{"compound": "one Cl atom on free-standing monolayer 1H-MoS2 with one S vacancy in the upper face", "method": "transition-state theory on r2SCAN+rVV10", "remark": "not checked against measurements; bonds of the sheet break open; new bonds form within the sheet; the guest pulls one of the sheet's atoms from its place; the atom probably desorbs more easily than it passes; rough, by a factor of ten or more; no tunnelling", "log10 k in s⁻¹ for penetration from the landing site, arrival from above, 25 °C": -100.0, "log10 of the prefactor for crossing the barrier through the sheet in s⁻¹ (from where it lands from above, 25 °C)": 12.4, "log10 k in s⁻¹ for penetration from the landing site, arrival from above, 400 °C": -37.4, "log10 of the prefactor for crossing the barrier through the sheet in s⁻¹ (from where it lands from above, 400 °C)": 12.4}
{"compound": "one Se guest atom on free-standing monolayer 1H-MoS2 with a top-and-bottom pair of V_S (closest possible)", "method": "transition-state theory on r2SCAN+rVV10", "remark": "not checked against measurements; bonds of the sheet break open; only between two bound sites, not for getting free; assumes that the spin changes freely; rough, by a factor of ten or more; no tunnelling", "log₁₀ of the rate in s⁻¹ of crossing the membrane's permeation barrier from the landing site (T = 25 °C)": -48.4, "decadic log of the Arrhenius prefactor (s⁻¹) for penetration from where it lands at 25 °C": 12.4, "log₁₀ of the rate in s⁻¹ of crossing the membrane's permeation barrier from the landing site (T = 400 °C)": -14.5, "decadic log of the Arrhenius prefactor (s⁻¹) for penetration from where it lands at 400 °C": 12.4}
{"compound": "one H atom on free-standing monolayer 1H-MoS2 with one S vacancy in the upper face", "method": "transition-state theory on HSE06-D3(BJ) on r2SCAN+rVV10 geometries", "remark": "not checked against measurements; rough, by a factor of ten or more; no tunnelling", "log10 k in s⁻¹ for penetration from the landing site, arrival from above, 25 °C": -22.5, "log10 k in s⁻¹ for penetration from the landing site, arrival from above, 400 °C": -2.7}
{"compound": "single Cl atom + free-standing monolayer h-BN with a 6-atom, one-ring pore and 6 rim atoms each terminated by one H", "method": "transition-state theory on HSE06-D3(BJ) on r2SCAN+rVV10 geometries", "remark": "not checked against measurements; rough, by a factor of ten or more; no tunnelling", "log₁₀ of the rate in s⁻¹ of crossing the membrane's permeation barrier from the landing site (T = 25 °C)": 0.7, "log₁₀ of the rate in s⁻¹ of crossing the membrane's permeation barrier from the landing site (T = 400 °C)": 7.5}
{"compound": "one Br atom on freestanding h-BN monolayer with a 4-atom nanopore (one B and its 3 nearest neighbours missing)", "method": "transition-state theory on RPBE-D3(0) on r2SCAN+rVV10 geometries", "remark": "not checked against measurements; bonds of the sheet break open; rough, by a factor of ten or more; no tunnelling", "log₁₀ of the rate in s⁻¹ of crossing the membrane's permeation barrier from the landing site (T = 25 °C)": -19.9, "log₁₀ of the rate in s⁻¹ of crossing the membrane's permeation barrier from the landing site (T = 400 °C)": -2.3}
{"compound": "one carbon atom on suspended monolayer 1H-WSe2 with a single top-side selenium vacancy", "method": "transition-state theory on rev-vdW-DF2 on r2SCAN+rVV10 geometries", "remark": "not checked against measurements; bonds of the sheet break open; only between two bound sites, not for getting free; rough, by a factor of ten or more; no tunnelling", "log10 k in s⁻¹ for penetration from the landing site, arrival from above, 25 °C": -69.7, "log10 k in s⁻¹ for penetration from the landing site, arrival from above, 400 °C": -23.6}
{"compound": "single F atom on freestanding 1L h-BN with one V_N defect", "system": "side-asymmetric relaxed defect, upper side defined by convention", "method": "transition-state theory on rev-vdW-DF2 on r2SCAN+rVV10 geometries", "remark": "not checked against measurements; only between two bound sites, not for getting free; leaving the opening costs more; rough, by a factor of ten or more; no tunnelling", "log10 k in s⁻¹ for penetration from the landing site, arrival from above, 25 °C": -49.5, "log10 k in s⁻¹ for penetration from the landing site, arrival from above, 400 °C": -14.8}